formula  system  method  remark  log D0 (base 10, D0 in cm²/s) from the Arrhenius relation D = D0 exp(-Ea/kT), q = +1, 100 to 400 °C
hydrogen interstitial defect in amorphous In-Ga-Zn oxide of metal composition In:Ga:Zn = 1:3:2  independent structural model 1 with 168 atoms  HSE06 + transition-state theory with r²SCAN prefactors  a learned potential made the glass; the activation energy is too high, to judge by measurements  -1.4